Formula & Method & Shortest F–Al bond length between adsorbate and surface [Å] & Longest carbon-hydrogen bond length in the adsorbate [Å] & Internal C-F bond length of the adsorbate [Å] \\
\hline
adsorbed CH₃F on the Al/Cu-terminated (001) facet of the η2 phase of CuAl (lattice parameters a > c > b) & rev-vdW-DF2 & 2.12 & 1.10 & 1.45 \\